{"formula": "Cd4B6O13", "sg": "I-43m, #217", "xc": "DFT (r2SCAN)", "electron density of states mass [m_e]": 0.56, "effective density of conduction states at 300 K [per cm³]": 1.1e+19, "distance to the next conduction band [eV]": 3.78, "hole mass [m_e]": 7.5, "hole density of states mass [m_e]": 22, "effective density of valence states at 300 K [per cm³]": 2.5e+21}
{"formula": "CuGe2P3", "sg": "Cc, #9", "xc": "r²SCAN shifted to the HSE06 gap", "refractive index at long wavelengths": 3.74, "electronic permittivity": 14.0, "refractive index at 589 nm": 4.67, "birefringence at long wavelengths": 0.137, "birefringence at 589 nm": 0.571, "onset of direct absorption at 1 per μm [eV]": 1.22}
{"formula": "ScMgRhPd", "sg": "F-43m, #216", "xc": "DFT (r2SCAN)", "wavelength (dip in reflectance) [nm]": 410, "reflectance (dip in reflectance) [%]": 34}
{"formula": "Zr2TaAlB8", "sg": "P6/mmm, #191", "xc": "DFT (r2SCAN)", "bulk modulus [GPa]": 239}
{"formula": "Rb4Al2S5", "sg": "Pna21, #33", "xc": "r²SCAN+rVV10", "gap slope with pressure [meV/GPa]": 165, "calculated gap slope with log volume [eV]": -4.30, "calculated least direct gap slope with log volume [eV]": -4.47, "hydrostatic bulk modulus [GPa]": 26.1}
{"formula": "Mg3InGa", "sg": "P21/m", "xc": "DFT (r2SCAN)", "field gradient Vzz (In) [×10²¹ V/m²]": -2.82, "field gradient's asymmetry (In)": 0.32, "quadrupole coupling size (In) [MHz]": 52.6, "highest NQR line (In) [MHz]": 8.69, "field gradient Vzz (Ga) [×10²¹ V/m²]": -1.78, "field gradient's asymmetry (Ga)": 0.36}
{"formula": "LiV(HPO4)(PO4)", "sg": "P21, #4", "xc": "r²SCAN+U", "hole mass (at 13° from c) [m_e]": 6.6, "hole mass (along b) [m_e]": 6.7, "hole mass (at 13° from the normal to the bc plane) [m_e]": 16}
{"formula": "CsKCo2Br6", "sg": "C2/c, #15", "xc": "r²SCAN+U+rVV10", "mean Bader basin volume (Cs) [Å³]": 39.6, "mean Bader basin volume (K) [Å³]": 21.2, "mean Bader basin volume (Co) [Å³]": 14.3, "mean Bader basin volume (Br) [Å³]": 42.3}
{"formula": "C6H10S2", "sg": "P21/c, #14", "xc": "r²SCAN+rVV10", "mean Bader basin volume (C) [Å³]": 11.5, "mean Bader basin volume (H) [Å³]": 6.8, "mean Bader basin volume (S) [Å³]": 25.1}
{"formula": "Sr2Cu3O4I2", "sg": "I4/mmm, #139", "xc": "r²SCAN+U", "sizes of spin moments (with spin-orbit coupling, Cu) [μB]": 0.63, "net spin moment (with spin-orbit coupling) [μB per formula unit]": 1.00}
{"formula": "La5PtCu2", "sg": "I4/mcm, #140", "xc": "DFT (r2SCAN)", "site moments (Pt) [μB]": 0.03}
{"formula": "MgTiN2", "sg": "Pnma, #62", "xc": "DFT (r2SCAN)", "elastic constant (C44) [GPa]": 155, "elastic constant (C55) [GPa]": 46.1, "elastic constant (C66) [GPa]": 139}
{"formula": "Sr2CaAsCl3", "sg": "P4/mmm, #123", "xc": "r²SCAN+rVV10", "electrons per atom (filled shells, As 4s)": 1.7, "band centre from the valence band top (filled shells, As 4s) [eV]": -9.18, "electrons per atom (filled shells, As 4p)": 5.1, "band centre from the valence band top (filled shells, As 4p) [eV]": -1.06, "electrons per atom (filled shells, Cl 3p)": 5.8, "band centre from the valence band top (filled shells, Cl 3p) [eV]": -4.45}
{"formula": "Ce(BH4)3", "sg": "Fm-3c", "xc": "DFT (r2SCAN)", "nearest neighbours (B–H) [Å]": 1.23, "nearest neighbours (Ce–H) [Å]": 2.43}
{"formula": "NiAsO3", "sg": "P1, #1", "xc": "r²SCAN+U", "electron mass (at 13° from [110]) [m_e]": 2.0, "electron mass (at 13° from [1−10]) [m_e]": 4.7, "electron mass (at 12° from the normal to the ab plane) [m_e]": 11}
{"formula": "Y12Al7As", "sg": "I4/mcm, #140", "xc": "DFT (r2SCAN)", "magnetisation [T]": 0.024, "spin polarisation at Fermi level [%]": 7}
{"formula": "GaHfS", "sg": "P4/nmm, #129", "xc": "DFT (r2SCAN)", "nearest neighbours (Ga–Ga) [Å]": 2.52, "nearest neighbours (Hf–S) [Å]": 2.65}
{"formula": "Rb2Sn2BiSb", "sg": "P3m1, #156", "xc": "r²SCAN+rVV10 shifted to the HSE06 gap", "refractive index at long wavelengths": 3.48, "electronic permittivity": 12.1, "refractive index at 589 nm": 3.91, "birefringence at long wavelengths": 0.455, "birefringence at 589 nm": 1.416, "onset of direct absorption at 1 per μm [eV]": 0.44}
{"formula": "CaZn2Ge2", "sg": "C2/m", "xc": "DFT (r2SCAN)", "reflectance (450 nm) [%]": 55, "reflectance (550 nm) [%]": 55, "reflectance (633 nm) [%]": 56, "reflectance (650 nm) [%]": 56}
{"formula": "Fr2KTbI6", "sg": "Fm-3m, #225", "xc": "r²SCAN+rVV10 shifted to the HSE06 gap", "remark": "4f levels left out", "refractive index at long wavelengths": 1.85, "electronic permittivity": 3.42, "refractive index at 589 nm": 1.90, "Abbe number": 21, "onset of direct absorption at 1 per μm [eV]": 4.53, "calculated onset above band gap [eV]": 0.19}
{"formula": "ScAlV2O6", "sg": "P1, #1", "xc": "r²SCAN+U", "other spins edge below the valence band top [eV]": 2.41, "other spins edge above the conduction band bottom [eV]": 0.95}
{"formula": "Cs2TlIn3I6", "sg": "C2/m, #12", "xc": "r²SCAN+rVV10", "energy above hull [meV/atom]": 52, "cohesive energy [eV/atom]": 2.64, "density [g/cm³]": 4.93, "formation energy with spin-orbit coupling [eV/atom]": -0.904}
{"formula": "C16H13N3S2", "sg": "P21, #4", "xc": "r²SCAN+rVV10 shifted to the HSE06 gap", "refractive index at 589 nm (nearly perpendicular to the bc plane)": 1.71, "refractive index at 589 nm (along b)": 1.97, "refractive index at 589 nm (at 5° from c)": 2.17}
{"formula": "HfNbPt4", "sg": "C2/m", "xc": "DFT (r2SCAN)", "formation energy [eV per atom]": -0.94}